Calculated properties

r2SCAN meta-GGA run on CaIrGa3 (I4mm) finished: CIE 1976 lightness = 86, a* = -3, b* value = 12, C* (CIELAB color) = 13
r2SCAN meta-GGA run on VCrPt2 (P4/mmm) finished: CIE 1976 lightness = 80, a* = 0.00, b* value = -4, C* (CIELAB color) = 4
r2SCAN meta-GGA run on Ca3Co4Ga4 (I-43m) finished: CIE 1976 lightness = 76, a* = 3, b* value = 2, C* (CIELAB color) = 3
r2SCAN meta-GGA run on BaPt4Si12 (Im-3) finished: CIE 1976 lightness = 71, a* = 2, b* value = -2, C* (CIELAB color) = 3
r2SCAN meta-GGA run on AcPaNi2Si2 (P-3m1) finished: CIE 1976 lightness = 77, a* = 0.00, b* value = 7, C* (CIELAB color) = 7
r2SCAN meta-GGA run on Ti5Fe4Pt (P4/mmm) finished: CIE 1976 lightness = 75, a* = 2, b* value = 1, C* (CIELAB color) = 3
r2SCAN meta-GGA run on Sc6AsN2S3 (C2/m) finished: CIE 1976 lightness = 57, a* = -1, b* value = 2, C* (CIELAB color) = 3
r2SCAN meta-GGA run on La2Pd4As3Te (P-4m2) finished: CIE 1976 lightness = 72, a* = 1, b* value = -2, C* (CIELAB color) = 3
r2SCAN meta-GGA run on Sr2Pt3Ga4Ge (P-4m2) finished: CIE 1976 lightness = 85, a* = -4, b* value = 8, C* (CIELAB color) = 9
r2SCAN meta-GGA run on Pd2Pt3Zn2 (C2/m) finished: CIE 1976 lightness = 84, a* = 1, b* value = 5, C* (CIELAB color) = 5
r2SCAN meta-GGA run on LaRh3Si2 (P6/mmm) finished: CIE 1976 lightness = 81, a* = -5, b* value = 15, C* (CIELAB color) = 16
r2SCAN meta-GGA run on ZrNi2Pt (I-4m2) finished: CIE 1976 lightness = 79, a* = -2, b* value = -3, C* (CIELAB color) = 3